| crystal | system | method | remark | zinc-67 quadrupolar coupling C_Q [MHz] |
|---|---|---|---|---|
| amorphous mixed oxide of indium, gallium and zinc in the atomic proportions 5:1:6 | Zn atom (bonded to 4 O; to 5 O without the defect; 3.69 Å from the defect) at an O vacancy holding one H (charge +1; as H on metal; the missing O was bonded to 4 Zn; nearest metals Zn at 1.9 Å, Zn at 1.9 Å, Zn at 1.9 Å, Zn at 2.2 Å and Ga at 3.4 Å) | HSE06 on r2SCAN geometries | such values missed their lab check; a learned potential made the glass | -15.6 |